First-principles data

According to vdW-DF, a two-dimensional crystal of MoSe₂ (two layers, turned 180°, Se over a hollow) has an electron affinity (EA) of 4.06 eV.
At the HSE06@PBE level, K2Pb2PSb in P3m1 shows a calculated band-gap energy of 0.52 eV.
According to MACE-MPA-0+D3(BJ) (machine-learned potential), a two-dimensional crystal of GaInS₂ (two layers, parallel, S over a hollow) has an interlayer binding energy E_b of the two sheets of 0.318 J/m^2.
According to PBEsol, Pd₂SiGe in Pmc2₁ (3 + 3 superlattice) has a Si–neighbour distance averaged over the 8 closest atoms of 2.576 Å.